[DFT-PBE] rock-salt SrTe (Fm-3m), +2.4% uniaxial strain along [001], other dimensions held: mean NN distance = 3.362 Å, minimum first-shell distance around Sr = 3.362 Å, largest Sr–ligand distance in the first coordination shell = 3.442 Å
[DFT (LDA)] cesium sodium fluoride CsNaF2 (#123): formation energy from the elements = -2.6 eV/atom
[DFT-PBE] MnN (I-4m2), +1.5% biaxial strain in the (001) plane, other dimensions held: mean NN distance = 1.881 Å, minimum first-shell distance around Mn = 1.881 Å, largest Mn–ligand distance in the first coordination shell = 1.881 Å
[MS2] cesium cadmium arsenide Cs5Cd2As3 (#139) (remark: doubtful: it includes the strain energy of another functional's geometry): formation energy from the elements = -0.2 eV/atom
[DFT-PBE] Mn-Fe-Co compound MnFe2Co (#12), -3.6% uniaxial strain parallel to [100]: largest Mn–ligand distance in the first coordination shell = 2.481 Å, average Poisson strain = 1.023 %
[GFN1-xTB (tight binding)] Ge3Si (#187), -2% uniaxial strain parallel to [0001]: average volume per atom = 23 Å³ per atom
[MACE-MPA-0 (machine-learned potential)] tantalum tungsten silicide TaW3Si8 (#139) (remark: without LO-TO splitting): highest Γ-point phonon frequency = 409 cm^-1
[DFT-PBE] AgNO3 (#167): hole effective mass mh* harmonically averaged over directions = 2.333 m_0